Simulation summary

| crystal | functional | remark | logarithmic equilibrium constant log K at 25 °C | standard molar Gibbs energy of reaction at 25 °C [kJ mol⁻¹] |
|---|---|---|---|---|
| solution-phase exchange [VF5(OH)]⁻ + HF ⇄ [VF6]⁻ + H2O (solvent: water) | ωB97M-V/SMD//B3LYP-D4 with no outer waters | not checked against measurements, and ωB97M-V/SMD's mean absolute error on binding constants is 8.1 log units | 3.9 | -22.3 |